First-principles data

SrLaScSnO6 in R3, No. 146
functional: HLE16
hole effective mass (harmonic mean over directions): 2.518 m₀